DFT (LDA) predicts that In<sub>2</sub>C<sub>3</sub> (space group C2/m, No. 12) (remark: doubtful: it includes the strain energy of another functional's geometry) has a formation energy per atom of 0.9 eV atom⁻¹.
DFT (LDA) predicts that KSnBrI<sub>2</sub> (space group P2<sub>1</sub>/m, No. 11) has an electron effective mass m* of 0.57 m_0.